Simulation summary

rev-vdW-DF2 predicts that Ni$_{31}$Si$_{12}$ in #150 (remark: not checked against measurements) has a Δ$_f$G at T = 200 °C within the harmonic approximation of -0.484 eV/atom, a Δ$_f$G at T = 300 °C within the harmonic approximation of -0.487 eV/atom and a Δ$_f$G at T = 400 °C within the harmonic approximation of -0.489 eV/atom.
DFT (r2SCAN) predicts that a gallium–nitrogen divacancy in GaN (gallium nitride) (net spin 0 μB at charge 0 and 1 μB at charge -1) (remark: a lower electronic state was found; the carrier changes its orbital on the way; from an extrapolated curve; such barriers missed their lab check, and real ones can be far lower) has a classical electron trapping barrier from configuration-coordinate potential energy curves, defect charge 0 before capture of 0.05 eV.
ωB97X-D3(BJ) gives the reactant-side complex (gas-phase protolysis, SiH$_2$Cl$_2$ + N$_2$H$_4$ → SiHCl$_2$NHNH$_2$ + H$_2$) (singlet) an entropy minus the summed entropies of the isolated reactants, all at 1 bar and 298 K of -147.7 J/(mol K) and a net Hirshfeld charge on the first reactant moiety of -0.21 e.
PW6B95-D3(BJ)//ωB97X-D3(BJ) predicts that the gas-phase silylation MoHCp(CO)3 + SiH4 → Mo(SiH3)Cp(CO)3 + H2 (remark: not checked against measurements; part of the path wasn't followed, so the barrier may be higher) has an enthalpy of the singlet transition state relative to the separated reactants at 298 K of 182.9 kJ/mol.
PBEsol on r²SCAN+rVV10 geometries gives a free-standing (101) slab of tetragonal (P42/nmc) HfO$_2$ with 6 cation layers (indexed on a 3.6 × 3.6 × 5.2 Å cell, 1×2 cell, bare, doped with 2 Al for Hf and 1 O vacancy per 89 Å² cell, dopants in the second cation layer) (remark: not checked against measurements; the doped film is only metastable) a solution energy relative to corundum and monoclinic HfO$_2$ of 0.263 eV per Al and a change in vacuum-level offset upon doping (face nearer the dopants minus far face) of -0.74 eV.
hybrid DFT (HSE06) predicts that a Si dangling bond (backed by two Si and one Ge) with added F near the interface of HfO2/SiO2 on Si0.75Ge0.25(001) strained to Si (0.5 Å into the Si0.75Ge0.25 from interface 1, the upper (001) face of Si0.75Ge0.25 against SiO2) (remark: one site in one model) has a net spin moment, q = 0 of 0.00 μ_B, a distance from the F atom to its nearest bonded neighbor, Si, in the 0 charge state of 1.609 Å and an IAO-based partial atomic charge on F at total charge 0 of -0.54 e.
scalar-relativistic r²SCAN gives the Fe + Cs system (two neutral atoms in free space) (lowest electronic state found, relative to the separate atoms) (remark: not checked against measurements) an interatomic potential energy U(r) at r = 0.3 Å of 8777.7 eV, an interatomic potential energy U(r) at r = 0.35 Å of 5920.7 eV, an interatomic potential energy U(r) at r = 0.4 Å of 4152.4 eV, an interatomic potential energy U(r) at r = 0.45 Å of 2966.5 eV, an interatomic potential energy U(r) at r = 0.5 Å of 2117.6 eV and an interatomic potential energy U(r) at r = 0.6 Å of 1141.5 eV.
r²SCAN+rVV10 gives a Mo atom (bonded to 6 C) of intact adsorbed Mo(CO)6 on clean (110) surface of NiAl (coverage 1.08 per nm²) (remark: at best metastable, as a reacted form is lower) a Mo-C bond length (min) of 2.01 Å, a length of the longest molybdenum–carbon bond of 2.22 Å and a height h above the top non-H atom of the adsorbate-free slab of 2.5 Å.
PBE0-D3(BJ)/SMD//B3LYP-D4 gives the SiON wet-etch step in which F⁻ cleaves the Si-O bond of the model cluster Si(NH$_2$)(OH)$_2$-OSiH$_3$ in water (3 further explicit waters, etchant at 1 mol/L, associative path) (remark: this method missed its lab check; the change with temperature is unreliable) a log10(k$_{Eyring}$/s⁻¹) per bond at 80 °C with 1 mol/L etchant of 2.1.
r²SCAN+rVV10 gives a lone aluminum (Al) atom on free-standing pristine graphene, lattice stretched 4% in both in-plane directions (where it lands) (remark: the spin state depends on the k-mesh) a Hirshfeld spin moment of Al of 0.00 μ_B and a total spin magnetic moment of 0 μ_B.
DFT-PBEsol gives C replacing N in the TiN(001)/m-HfO$_2$(010)/TiN(001) stack with 3.7 additional O per square nanometre (in the electrode's outer plane at interface 1, at a site bonded to 5 Ti, 9.4×10¹³ per cm²) (remark: one site in one model; not checked against measurements) a defect formation energy at the Fermi energy of the electrode relative to graphite and N$_2$ molecules of 2.33 eV.
HSE06-D3(BJ)//r²SCAN+rVV10 predicts that the etch step (*Si)GeH2(OH) → *SiH + GeH(OH)(g) (GeH(OH) leaving) on Si(111), with one H on each top Si atom (1.15 nm² cell) (remark: its k-points omit Γ, so the gap may be too wide) has a lowest unoccupied orbital energy ε$_{LUMO}$ of the slab relative to E$_{vac}$ (post-step, any volatile product removed) of -3.42 eV.
optB88-vdW//rev-vdW-DF2 predicts that the (10$\bar{1}$0) facet of Ti$_5$Si$_3$ (pentatitanium trisilicide) in #193 (outer planes as cut: Ti2Si2/Ti2/Ti2/Si2 at depths of 0.0/1.6/2.2/2.5 Å) (remark: not checked against measurements) has a work function Φ of 4.11 eV. In the lab, Ti5Si3 (P63/mcm) shows a work function of 3.71 eV.
CCSD(T)//ωB97X-D3(BJ) gives the gas-phase dissociative ionization e⁻ + ZrCp → Zr + Cp⁺ + 2 e⁻ (remark: not checked against measurements; a ground state's spin is unsure; an atom's spin-orbit lowering may be too small) an E$_{th}$ (thermochemical, 0 K) of 12.42 eV.
r²SCAN on r²SCAN+rVV10 geometries predicts that a surface O atom (bonded to Ge, and to Hf of the adsorbate; level with the adsorbate-free surface's top heavy atom) beside the adsorbed product of the step O-H* + Hf(NMe2)4 → O-Hf(NMe2)3* + HNMe2 on Ge(100)-(2×1), with one OH and one H on each dimer, and every OH on the same side of the row (coverage 0.78 per nm²) (remark: the product may have lower forms) has an atoms-in-molecules (AIM) charge on O in the ground state of -1.27 e and a net Bader charge of the core-ionized oxygen atom, core-hole charge included of -0.76 e.
r²SCAN ΔSCF on r²SCAN+rVV10 geometries gives a surface Si atom (bonded to 4 Ni and Si, and to C of the adsorbate; 0.2 Å above the adsorbate-free surface's top heavy atom; one of 2 alike) beside reacted InMe3 (split into CH3In (on Ni and Si) and 2 × CH3 (on Si)) on clean (010)-oriented NiSi surface (Pnma convention, b shorter than a and c) (coverage 0.89 per nm²) (remark: its lab check passed, but had no case like this; the thin slab distorts; the surface is metastable, as it has a lower form; other products may be lower) a Si 2p3/2 BE (vs. E$_F$, one-point calibration to experiment) of 99.20 eV, a Si 2p3/2 CLS relative to the substrate component of -0.36 eV, a Si 2p3/2 BE shift from the substrate line (initial-state part only) of -0.46 eV and a relaxation contribution to the Si 2p3/2 chemical shift with respect to the substrate peak of 0.10 eV.
DFT (r2SCAN) gives vacancy-assisted gold migration in HfN (hafnium nitride) in #225 (on Hf's site, paired with a vacancy of Hf) a Q$_{Bader}$(Au), lowest-energy state of 0.13 e, a magnetic moment of Au in the lowest-energy state of 0.0 μ_B, a ground-state relaxation volume of 5.7 Å^3 and a closest Au-N contact in the lowest-energy structure of 1.96 Å.
r²SCAN+rVV10 gives initially clean amorphous Al$_2$O$_3$ after adsorption of 9.9 HF/nm² (1.11 nm² cell) (remark: a rebuilt layer, which a real surface needn't reach; one patch of a glass that a learned potential made; the slab may be too thin) a mean net atomic charge (Bader) before modification, surface Al that gains 1 added F neighbors of 2.58 e, a ⟨q$_{Bader}$⟩ after modification, surface Al coordinated by 1 added F of 2.60 e, an average backbond length to O before the modification for surface Al bound to 1 of the added F (intact backbonds only) of 1.810 Å and a mean d(Al–O) of intact back bonds, post-modification, surface Al with 1 added F of 1.852 Å.
r²SCAN+rVV10 gives WF$_6$ adsorbed on the clean m-HfO$_2$($\bar{1}$11) surface (coverage 0.76 per nm², reacted: split into WF5 (on Hf and O) and F (on Hf), 1 W-F bond opened) (remark: not checked against measurements; other products may be lower) an adsorption energy with surface reaction, referenced to the gas-phase molecule (exothermic negative) of -3.06 eV.
binary-encounter-Bethe (BEB) theory on Hartree-Fock orbitals with an ωB97M-V threshold gives gaseous GeH2(AsH3) (name: (arsine)dihydridogermanium) (remark: not checked against measurements) a total electron ionization cross section at 70 eV of 9.98 Å², a total electron ionization cross section at 100 eV of 9.07 Å², a total electron ionization cross section at 200 eV of 6.53 Å², a total electron ionization cross section at 500 eV of 3.55 Å² and a total electron ionization cross section at 1000 eV of 2.09 Å².
r²SCAN+rVV10 gives a shorted capacitor of tetragonal (P4mm) BaTiO3 (001) between SrO-ended SrRuO3(001) electrodes (17 cation planes thick, ending in TiO2, cubic perovskite SrRuO3 strained to fit the film, abrupt single-domain model, with Al in place of all the outermost cations at its top interface, polarized toward the top interface, reached by spontaneous reversal from the opposite polarity, planes counted from the interface that the polarization points away from) (remark: not checked against measurements) an out-of-plane component of the cation–anion relative polar displacement for cation layer 13 of 0.14 Å, an out-of-plane component of the cation–anion relative polar displacement for cation layer 14 of 0.13 Å, an out-of-plane component of the cation–anion relative polar displacement for cation layer 15 of 0.15 Å, an out-of-plane component of the cation–anion relative polar displacement for cation layer 16 of 0.11 Å and an out-of-plane component of the cation–anion relative polar displacement for cation layer 17 of -0.06 Å.
RPBE on r²SCAN geometries predicts that Fe migration by the vacancy mechanism in TiN in Fm-3m (on N's site, paired with a vacancy of N) (remark: not checked against measurements) has a solute–vacancy binding energy (positive = attractive) of 0.02 eV.
HISS predicts that Ni on Si's site in 3C-SiC in F-43m (net spin 2 μB at charge 0 and 3 μB at charge -1) (remark: from an extrapolated curve; such barriers missed their lab check, and real ones can be far lower) has a height of the crossing point above the initial-state minimum in the configuration coordinate diagram, hole capture at q = -1 of 0.64 eV.
hybrid DFT (HSE06) gives interstitial hydrogen in 2H-molybdenum disulphide (remark: a charge may not be stable; not checked against measurements) a zero-phonon line for hole capture in charge state 0 of 0.96 eV, a Franck–Condon shift for hole capture at charge 0 of 0.67 eV, an average vibrational quantum for hole capture by a center of charge 0 of 38 meV, a lower bound on the Huang–Rhys factor S for hole capture in charge state 0 of 17.7 and a classical hole capture barrier (q = 0) of 0.03 eV.